Calculated properties

## NbO2F in Cc
r2SCAN, of the electrons alone results
optical anisotropy Δn: 0.565
refractive index n: 2.069

## NaBeSb in P6_3/mmc
HSE06, of the electrons alone, at long wavelengths results
optical anisotropy Δn: 0.455
refractive index n: 2.904

## ordered AsTe0.75S0.25 in C2/c
r2SCAN, of the electrons alone, at long wavelengths results
optical anisotropy Δn: 0.397
refractive index n: 3.256

## Sb3S4Cl in P2_1/m
r2SCAN, of the electrons alone, at long wavelengths results
optical anisotropy Δn: 0.987
refractive index n: 3.073

## NaBBr4 in P2_1/m
r2SCAN, of the electrons alone, at long wavelengths results
optical anisotropy Δn: 0.045
refractive index n: 1.682

## K2HgSe2 in Pbam
r2SCAN, of the electrons alone results
optical anisotropy Δn: 0.480
refractive index n: 2.049

## KPbLaCl6 in P-6
r2SCAN, of the electrons alone, at long wavelengths results
optical anisotropy Δn: 0.048
refractive index n: 1.961

## CaCN2 in R-3m
r2SCAN, of the electrons alone results
optical anisotropy Δn: 0.468
refractive index n: 1.796

## Bi(C2O4)(OH) in Pnma
HSE06, of the electrons alone, at long wavelengths results
optical anisotropy Δn: 0.299
refractive index n: 1.810

## ScTeCl in Cccm
r2SCAN, of the electrons alone, at long wavelengths results
optical anisotropy Δn: 0.681
refractive index n: 2.525

## BeThO3 in P2_1
r2SCAN, of the electrons alone results
optical anisotropy Δn: 0.036
refractive index n: 1.995

## HgBr in I4/mmm
r2SCAN, of the electrons alone results
optical anisotropy Δn: 0.742
refractive index n: 2.412
observed: refractive index = 2.12 (β, tetragonal, in the basal plane)

## TaO2(ClO2) in C2
r2SCAN, of the electrons alone, at long wavelengths results
optical anisotropy Δn: 0.507
refractive index n: 2.006

## KN3 in R-3m
r2SCAN, of the electrons alone, at long wavelengths results
optical anisotropy Δn: 0.367
refractive index n: 1.476
observed: KN3 (I4/mcm): size of the birefringence = 0.14 (at 589 nm, approximate value)

## HgGaBSe4 in Pc
r2SCAN, of the electrons alone, at long wavelengths results
optical anisotropy Δn: 0.064
refractive index n: 2.807

## BeCN2 in I-4m2
HSE06, of the electrons alone, at long wavelengths results
optical anisotropy Δn: 0.638
refractive index n: 1.854

## MgNbC2O5 in P-1
r2SCAN, of the electrons alone, at long wavelengths results
optical anisotropy Δn: 0.351
refractive index n: 1.905

## bismite (Bi2O3)
r2SCAN, of the electrons alone, at long wavelengths results
optical anisotropy Δn: 0.163
refractive index n: 2.470
observed: refractive index = 2.45 (monoclinic, at 589 nm, only one index listed)

## ordered Mg0.5Cd0.5SiAs2 in I-4
r2SCAN, of the electrons alone, at long wavelengths results
optical anisotropy Δn: 0.008
refractive index n: 3.150

## KNbB2O6 in Pna2_1
r2SCAN, of the electrons alone, at long wavelengths results
optical anisotropy Δn: 0.041
refractive index n: 1.798

## Ca2CdSb2 in Cmc2_1
r2SCAN, of the electrons alone, at long wavelengths results
optical anisotropy Δn: 0.133
refractive index n: 3.310

## BaPb2F6 in I4/mmm
HSE06, of the electrons alone, at long wavelengths results
optical anisotropy Δn: 0.017
refractive index n: 1.649

## Ca(SCN)2 in C2/c
HSE06, of the electrons alone, at long wavelengths results
optical anisotropy Δn: 0.319
refractive index n: 1.827

## YAs2O4Cl in P2/c
r2SCAN, of the electrons alone, at long wavelengths results
optical anisotropy Δn: 0.142
refractive index n: 2.154

## CdCl2 in R-3m
r2SCAN, of the electrons alone results
optical anisotropy Δn: 0.146
refractive index n: 1.810
observed: refractive index = 1.85 (at 589 nm, middle principal value)

## Ti2O3(C2O4) in C2/m
r2SCAN, of the electrons alone results
optical anisotropy Δn: 0.206
refractive index n: 1.750

## ScPdAs in F-43m
r2SCAN, of the electrons alone, at long wavelengths results
optical anisotropy Δn: 0.000
refractive index n: 4.051

## Cs2LiAlF6 in P-3m1
r2SCAN, of the electrons alone, at long wavelengths results
optical anisotropy Δn: 0.014
refractive index n: 1.466

## LiAu2PS4 in I222
r2SCAN, of the electrons alone results
optical anisotropy Δn: 0.527
refractive index n: 2.586

## LiF in I4_1md
r2SCAN, of the electrons alone, at long wavelengths results
optical anisotropy Δn: 0.007
refractive index n: 1.299
observed: LiF (Fm-3m): refractive index = 1.392 (single crystal, average index)

## Th3N4 in R-3m
r2SCAN, of the electrons alone results
optical anisotropy Δn: 0.078
refractive index n: 2.846

## Tl2La2SnTe5 in Cm
r2SCAN, of the electrons alone, at long wavelengths results
optical anisotropy Δn: 0.077
refractive index n: 3.236